First-principles data

| Crystal | Space group | Case | Theory | Result |
|---|---|---|---|---|
| HfO$_{2}$ | - | O knock-on, monoclinic baddeleyite, a < b < c, β = 99°, PKA coordinated by 4 Hf, 192-atom supercell at 0 K, recoil direction about 3° from [100] and 61° from the direction to a bonded neighbor, impact parameter 1.1 Å to the O atom 2.8 Å ahead, single trajectory at a PKA energy of 42.8 eV | r²SCAN molecular dynamics | PKA displacement at t = 27.44 fs 4.68 Å; PKA displacement at t = 41.25 fs 5.31 Å; PKA displacement at t = 62.71 fs 6.36 Å; PKA displacement at t = 93.6 fs 6.38 Å; PKA displacement at t = 140.85 fs 7.19 Å; PKA displacement at t = 208.33 fs 7.27 Å |
| GaP | #216 | P knock-on, primary knock-on atom with 4 bonds to Ga, initial kinetic energy 20.6 eV, directed along [-0.08 -1 -0.75], 33° from head-on with a bonded neighbor, aimed 0.6 Å wide of the P atom 3.8 Å ahead, one 144-atom simulation at 0 K | r²SCAN molecular dynamics | PKA displacement at t = 39.56 fs 2.96 Å; PKA displacement at t = 58.49 fs 3.71 Å; PKA displacement at t = 86.59 fs 4.51 Å; PKA displacement at t = 133.3 fs 5.38 Å; PKA displacement at t = 193.9 fs 5.32 Å; PKA displacement at t = 289.72 fs 5.71 Å |
| Sb$_{2}$Te$_{3}$ | - | Te knock-on, tetradymite, 140-atom cell, T = 0 K, lattice relaxed with r2SCAN+rVV10, knock-on atom with 3 Sb neighbours, launched along [0.93 -1 0.07 -0.01], 36° from pointing straight at a bonded neighbour, 1.8 Å miss distance from the Sb atom 2.4 Å ahead, one MD trajectory, recoil energy 8.29 eV | r²SCAN molecular dynamics | PKA displacement at t = 8.04 fs 0.28 Å; PKA displacement at t = 11.25 fs 0.40 Å; PKA displacement at t = 17.79 fs 0.62 Å; PKA displacement at t = 24.63 fs 0.84 Å; PKA displacement at t = 36.03 fs 1.17 Å; PKA displacement at t = 54.51 fs 1.58 Å |